Computed values

[ωB97M-V//r²SCAN+rVV10] GaEt3 adsorbed on hydroxylated monoclinic HfO2(-111), with 2.3 terminal OH and 2.3 bridging OH per nm², coverage 0.76 per nm², intact (remark: not checked against measurements): adsorption energy (negative if bound) = -1.63 eV
[HSE06 on r²SCAN geometries] amorphous In-Ga-Zn oxide (In:Ga:Zn = 4:1:1), O atom (bonded to 3 In; 3.74 Å from the defect) at interstitial H (charge -1; as a hydroxyl; nearest metals In at 2.3 Å, Zn at 2.4 Å, In at 2.5 Å, Zn at 2.5 Å and In at 2.7 Å) (remark: such values missed their lab check; a learned potential made the glass; it may ionize in a larger cell; metals trap two of the electrons, and in HSE06 such forms are almost never as stable as charge +1): C_Q (e²qQ/h) of ¹⁷O = 2.98 MHz